First-principles data

formula, symmetry, method, "ε″ (interband, 3 eV)", "ε″ (interband, 5 eV)"
S₅SeTa₂W, Cm, r2SCAN+rVV10, 8.3, 10